Computed values

| compound | space group | method | largest ωLO among the polar modes [cm^-1] |
|---|---|---|---|
| monoclinic Be2Sn2AsP3 | No. 5 | r2SCAN | 581 |
| cubic hafnium nickel germanide HfNiGe | No. 216 | r2SCAN | 274 |
| trigonal indium aluminum tungsten oxide InAlWO6 | No. 163 | r2SCAN | 800 |
| trigonal scandium indium tungsten oxide ScInW2O8 | No. 164 | r²SCAN+U | 1000 |
| monoclinic Na2S4O6·2H2O | No. 5 | r2SCAN | 3737 |
| orthorhombic lead indium sulfide PbIn2S4 | No. 62 | r2SCAN | 322 |
| orthorhombic RbV(HPO3)2 | No. 36 | r²SCAN+U and HSE06 | 2556 |
| rhombohedral zinc indium oxide Zn3In2O6 | No. 160 | r2SCAN | 742 |
| tetragonal strontium zirconium nitride SrZrN2 | No. 129 | r2SCAN | 769 |
| Ca2TiO(PO4)2 | Cc | r2SCAN | 1195 |
| tetragonal ErBi2O4Cl | No. 123 | r2SCAN | 558 |
| LaBi2O4I | P4/mmm | r2SCAN | 507 |
| orthorhombic rhodium sulfide Rh2S3 | No. 60 | r2SCAN | 417 |
| Zn2GeSe4 | I-4 | r2SCAN | 299 |
| hexagonal NaSiBO4 | No. 173 | r2SCAN | 1178 |
| orthorhombic TiOCl | No. 59 | r²SCAN+U+rVV10 and HSE06 | 781 |
| monoclinic potassium copper telluride KCu3Te2 | No. 12 | r2SCAN | 214 |
| monoclinic scandium indium chromium fluoride ScInCrF6 | No. 5 | r²SCAN+U and HSE06 | 570 |
| monoclinic CuGeO3 | No. 14 | r²SCAN and HSE06 | 816 |
| rhombohedral cobalt manganese oxide CoMn3O8 | No. 166 | r²SCAN+U+rVV10 and HSE06 | 719 |
| BaAg2GeSe2S2 | C2 | r²SCAN and r²SCAN+rVV10 | 398 |
| orthorhombic Nd4O4Se3 | No. 38 | r2SCAN | 524 |
| berlinite-type BPO4 | - | r2SCAN | 1305 |
| orthorhombic CaAg2SiS4 | No. 23 | r2SCAN | 534 |